Computed values

Compound & Space group & Case & Functional & Remark & Result \\
\hline
orthorhombic SeO$_2$ & P2$_1$2$_1$2$_1$ & indium substituting for selenium (In$_{Se}$), 1 in 8 & rVV10 & - & total magnetic moment per cell 0.998 μB; largest atomic spin magnetic moment 0.187 μB \\
W2N3 & P63/mmc & F substituting for N (6-fold site), 16.7% F & LDA (VWN) & - & electronic DOS in a window of about ±0.4 eV centered on the Fermi energy 0.493 states/eV per atom \\
InGaAl3Sb5 & P1, No. 1 & - & DFT (r2SCAN) & - & cell parameter a 4.413 Å; cell length b 6.252 Å; length of lattice vector c 11.68 Å \\
orthorhombic Y$_2$BiSbO$_8$ & Cmmm & (010) surface plane, 7.2 Å film & DFT (PBEsol) & - & IP 7.2 eV \\
monoclinic ordered Sc$_{0.2}$In$_{0.8}$N & Cm & silicon substituting for indium (Si$_{In}$) (site 4 of 4), 1 in 12 & hybrid DFT (HSE06) & - & substitution energy E$_{sub}$ -2.0 eV \\
Al5GaSi6P6 & Cm & - & hybrid DFT (HSE06) & - & volume 20 Å³/atom \\
tetragonal Fe$_2$Pt$_5$Ni$_3$ & P4/mmm & - & DFT (PBEsol) & - & electronic DOS in a window of about ±0.2 eV centered on the Fermi energy 1.214 states/eV per atom; spin polarization P close to the Fermi level -37.00 %; G$_{VRH}$ 103.8 GPa; modulus of elasticity (Hill average) 271.8 GPa; C$_{11}$ 424.1 GPa; C$_{12}$ 125.1 GPa \\
orthorhombic TaVWSi$_6$ & Fmm2 & (010) surface plane, 15.8 Å film & hybrid DFT (HSE06) & - & electronic DOS in a window of about ±0.2 eV centered on the Fermi energy 0.330 states/eV per atom \\
monoclinic ordered PbS$_{0.5}$Te$_{0.5}$ & C2/m & (001) surface plane, 14.3 Å film & hybrid DFT (HSE06) & - & conduction band minimum below the vacuum level 3.3 eV \\
Ba2Ag & I4/mmm & (100) surface, 12.2 Å film & hybrid DFT (HSE06) & - & theoretical bandgap energy 0.0 eV \\
orthorhombic Al$_4$GeSiO$_{10}$ & Amm2 & neutral hydrogen interstitial (H$_{i}$), 48-atom cell, from the pure elements & DFT (PBEsol) & - & E$_f$ 2.1 eV \\
LaIrPtSi2 & P4/nmm & - & hybrid DFT (HSE06) & - & theoretical bandgap energy 0.0 eV \\
orthorhombic ordered Ta$_{0.6}$Nb$_{0.4}$C & Immm & neutral carbon monovacancy (V$_{C}$) (site 1 of 3), 50-atom cell & DFT (PBEsol) & - & electronic DOS in a window of about ±0.4 eV centered on the Fermi energy 0.346 states/eV per atom \\
monoclinic Ba$_2$LaNbO$_6$ & C2/m & gallium substituting for niobium (Ga$_{Nb}$), 1 in 4 & DFT (r2SCAN) & - & cell parameter a 10.54 Å; cell length b 6.077 Å; length of lattice vector c 6.147 Å; mean dopant-site bond length (CN = 6) 2.013 Å; change in average atomic volume -0.845 % \\
davemaoite (CaSiO$_3$) & Pm-3m & titanium substituting for calcium (Ti$_{Ca}$), 1 in 8 & mBEEF & - & substitution energy E$_{sub}$ 3.7 eV \\
orthorhombic La$_3$ScO$_6$ & Cmc2$_1$ & nitrogen substituting for oxygen (N$_{O}$) (site 1 of 4), 1 in 24 & DFT (PBEsol) & - & total magnetic moment per cell 1 μB; largest atomic spin magnetic moment 0.621 μB \\
reidite (ZrSiO$_4$) & - & vanadium substituting for silicon, 1 in 4 & DFT (r2SCAN) & - & theoretical energy gap between occupied and unoccupied states 0.768 eV \\
monoclinic SnGeSi$_2$O$_8$ & P2/m & antimony substituting for tin (Sb$_{Sn}$), 1 in 4 & hybrid DFT (HSE06) & doubtful: it includes the strain energy of another functional's geometry & substitution energy E$_{sub}$ 3.1 eV \\
cubic Rb$_2$LiCdF$_6$ & Fm-3m & magnesium substituting for lithium (Mg$_{Li}$), 1 in 4 & hybrid DFT (HSE06) & - & substitution energy E$_{sub}$ -6.5 eV \\
tetragonal Nb$_5$Mo$_4$Al & P4/mmm & (101) surface plane, 9.5 Å film & MS-B86bl & - & electron work function 3.6 eV \\
monoclinic Pt$_3$Sn$_4$ & C2/m & (001) surface plane, 16.2 Å film & HSE12s & - & electron work function 4.5 eV \\
monoclinic Pt$_2$Ni$_8$Ga & C2/m & (110) surface plane, 10.4 Å film & hybrid DFT (HSE06) & - & total magnetic moment per atom 0.7 μB per atom \\
Sn4S4Se3Te & Pm & neutral S vacancy (site 3 of 4), 24-atom cell & r²SCAN+D3(BJ) & - & electronic DOS in a window of about ±0.4 eV centered on the Fermi energy 0.113 states/eV per atom \\
delafossite CuAlO$_2$ & R-3m & platinum substituting for aluminum (Pt$_{Al}$), 1 in 16 & DFT (PBEsol) & - & total magnetic moment per cell 1 μB; largest atomic spin magnetic moment 0.510 μB \\